Simulation summary

When the band of the Si-H stretch of SiH3 bonded to O (the higher in wavenumber of 2 such; 2 modes per cell) at the reacting site before the step O-SiH3* + H2O → O-SiH2(OH)* + H2 (earlier: SiH3(NiPr2) binds at O-H and loses NiPr2 as HNiPr2) on Q³ α-cristobalite SiO₂(101) surface (4.9 SiOH nm⁻²) (1.6 nm² cell) is calculated with PBEsol (remark: not checked against measurements), the integrated IR absorption intensity per cell, polarised along the surface normal is 37 km/mol.
When the band of the Sn-H stretch of SnH3 bonded to Si (the lower in wavenumber of 2 such; one mode per cell) at the reacting site after the step SnH4(g) → SnH3* + H* (at the two atoms of one dimer (bare Si and bare Si)) on clean 2×1-reconstructed Si(001) surface (2.4 nm² cell) is calculated with r2SCAN+rVV10 (remark: not checked against measurements; this method's intensities are noisy on Si and Ge, and weak ones by twofold or more; the product may have lower forms), the integrated IR absorption intensity per cell, polarised along the surface normal is 0.1 km/mol.